DFT results

Task: estimate the r2SCAN+rVV10 result for a neutral H interstitial in MgNiO3 in R-3 (40-atom cell).
Answer: cell spin magnetic moment 1 μB and largest local spin magnetic moment μ_spin 0.847 μB

Q: What does GGA-PBEsol give for a magnesium dopant on a lithium site (MgLi) in tetragonal Li2BaAs2 in I4/mmm, No. 139 (on 1 of 18 sublattice sites) (remark: doubtful)?
A: The cell spin magnetic moment is 1 μB.

Q: What does HSE give for Sn substituting for In in LiCd2InTe4 in I-42m (1 in 4) (remark: doubtful)?
A: The cell spin magnetic moment is 0.500 μB and the largest local spin magnetic moment μ_spin is 0.082 μB.

Task: estimate the r2SCAN+rVV10 result for a sodium dopant on a molybdenum site (NaMo) in powellite (CaMoO4) (on 1 of 4 sublattice sites).
Answer: cell spin magnetic moment 5 μB and largest local spin magnetic moment μ_spin 1.129 μB

Q: What does HSE give for neutral thallium on the zinc site (TlZn) in monoclinic LiTlZnSe2 in C2/m, No. 12 (30-site supercell) (remark: doubtful: the k-mesh, or the interpolation on it, may be too coarse)?
A: The cell spin magnetic moment is 0.250 μB and the largest local spin magnetic moment μ_spin is 0.042 μB.

Task: estimate the r²SCAN result for an yttrium dopant on a calcium site (YCa) in cubic Ca4Al6O13 in I-43m, No. 217 (on 1 of 8 sublattice sites) (remark: doubtful).
Answer: cell spin magnetic moment 0.382 μB and largest local spin magnetic moment μ_spin 0.004 μB

Q: What does DFT-LDA give for a neutral Ta vacancy (4-fold site) in KTaO3 in C2/c (40-atom cell) (remark: doubtful: the moment doesn't fit the electron count, so bands are partly filled on this k-mesh)?
A: The cell spin magnetic moment is 2.015 μB and the largest local spin magnetic moment μ_spin is 0.783 μB.

Task: estimate the DFT-LDA result for a scandium dopant on a barium site (ScBa) in monoclinic BaSrHfZrO6 in P21, No. 4 (on 1 of 4 sublattice sites) (remark: doubtful).
Answer: cell spin magnetic moment 0.478 μB and largest local spin magnetic moment μ_spin 0.256 μB

Q: What does r2SCAN+D3(BJ) give for Ru substituting for Ge in alpha-PbO2-type GeO2 in Pbcn (1 in 8)?
A: The cell spin magnetic moment is 2 μB and the largest local spin magnetic moment μ_spin is 1.237 μB.

Q: What does r²SCAN give for a hydrogen dopant on an oxygen site (HO) (4-fold site) in M-GdNbO4 (3.12% H-doped)?
A: The cell spin magnetic moment is 55 μB and the largest local spin magnetic moment μ_spin is 6.933 μB.

Q: What does r2SCAN+D3(BJ) give for a gallium dopant on a cadmium site (GaCd) in orthorhombic Cu2CdSiS4 in Pmn21, No. 31 (on 1 of 4 sublattice sites)?
A: The cell spin magnetic moment is 1 μB and the largest local spin magnetic moment μ_spin is 0.243 μB.

Task: estimate the MS0 result for a bismuth dopant on a nickel site (BiNi) in hexagonal Cs2Ni3S4 in P63/mmc, No. 194 (on 1 of 12 sublattice sites) (remark: doubtful).
Answer: cell spin magnetic moment 0.500 μB and largest local spin magnetic moment μ_spin 0.102 μB

Q: What does r2SCAN+D3(BJ)-ATM give for a chlorine dopant on a tellurium site (ClTe) (7-fold site) in orthorhombic KNaPtTe2 in Cmc21, No. 36 (on 1 of 12 sublattice sites)?
A: The cell spin magnetic moment is 1 μB and the largest local spin magnetic moment μ_spin is 0.216 μB.

Q: What does TPSS give for the neutral magnesium vacancy (VMg) (site 3 of 3) in rhombohedral Mg3InAlO6 in R3m, No. 160 (33-site supercell)?
A: The cell spin magnetic moment is 2 μB and the largest local spin magnetic moment μ_spin is 0.417 μB.

Q: What does r²SCAN give for the neutral sulfur vacancy (VS) in tetragonal GdSF in P4/nmm, No. 129 (24-site supercell) (remark: doubtful)?
A: The cell spin magnetic moment is 56.81 μB and the largest local spin magnetic moment μ_spin is 6.979 μB.

Task: estimate the HSE result for a silver dopant on an aluminum site (AgAl) in cubic AlN in F-43m, No. 216 (on 1 of 27 sublattice sites).
Answer: cell spin magnetic moment 2 μB and largest local spin magnetic moment μ_spin 0.359 μB

Task: estimate the GGA-PBEsol result for an yttrium dopant on a magnesium site (YMg) in rhombohedral MgCN2 in R-3m, No. 166 (on 1 of 16 sublattice sites) (remark: doubtful).
Answer: cell spin magnetic moment 0.440 μB and largest local spin magnetic moment μ_spin 0.044 μB

Task: estimate the HSE result for Re substituting for Mn in MnAg3Se4 in I-42m (1 in 4).
Answer: cell spin magnetic moment 8.009 μB and largest local spin magnetic moment μ_spin 4.042 μB

Task: estimate the GGA-PBEsol result for an indium dopant on a silicon site (InSi) in gamma-Y2Si2O7 (on 1 of 8 sublattice sites).
Answer: cell spin magnetic moment 1 μB and largest local spin magnetic moment μ_spin 0.153 μB

Q: What does mBJ give for an aluminum dopant on a silicon site (AlSi) in hafnon (HfSiO4) (25% Al-doped)?
A: The cell spin magnetic moment is 1 μB and the largest local spin magnetic moment μ_spin is 0.216 μB.

Task: estimate the DFT-LDA result for a nitrogen dopant on a sulfur site (NS) (site 1 of 3) in monoclinic BaCaGeS4 in P21/m, No. 11 (on 1 of 16 sublattice sites).
Answer: cell spin magnetic moment 1 μB and largest local spin magnetic moment μ_spin 0.452 μB

Q: What does GGA-PBEsol give for a cobalt dopant on a gallium site (CoGa) in tetragonal Ga2S2Te in I41md, No. 109 (on 1 of 16 sublattice sites)?
A: The cell spin magnetic moment is 2 μB and the largest local spin magnetic moment μ_spin is 1.403 μB.

Task: estimate the r²SCAN result for a neutral H interstitial in CsH4AlO2F4 in C2/c (24-atom cell).
Answer: cell spin magnetic moment 1 μB and largest local spin magnetic moment μ_spin 0.734 μB

Task: estimate the PBEsol+SOC result for Zr substituting for Ba in BaNiO3 in P63mc (1 in 6).
Answer: cell spin magnetic moment 2.001 μB, largest local spin magnetic moment μ_spin 0.456 μB and highest atom-resolved orbital moment m_L in absolute value 0.034 μB